DFT results

## rhombohedral AlInPSb (R3m), (11-20) surface plane, 4.2 Å film
r2SCAN+rVV10 results
calculated smallest direct gap: 1.969 eV

## orthorhombic GeSi3TiZr (C222_1)
LDA results
density of states within about 0.4 eV of the Fermi level: 0.389 states/eV per atom

## tetragonal AgHfZr (P4/nmm), neutral missing Hf atom, 24-atom cell, from the pure elements
PBEsol results
formation energy: 2.7 eV

## monoclinic AgSe3SrY (P2_1/m), (1 0 0) surface plane, 8.0 Å film
r²SCAN results
ionization energy: 5.7 eV

## orthorhombic CuNi2Ti (Pmmn), (1 0 0) surface plane, 6.3 Å film
HSE06 results
calculated band gap: 0.0 eV

## orthorhombic Al5AsSe3Te (Imm2)
PET-OMAD-S (machine-learned potential) results
volume: 20 Å³ per atom

## trigonal O6SrTeZr (P312), neutral missing O atom, 27-atom cell, from the pure elements
SevenNet-l3i5 (machine-learned potential) results
formation energy: 2.9 eV

## orthorhombic Pb3S2Se (Immm), (1 0 0) surface plane, 8.4 Å film
LAK results
remark: doubtful: it includes the strain energy of another functional's geometry
surface energy: 0.3 J/m²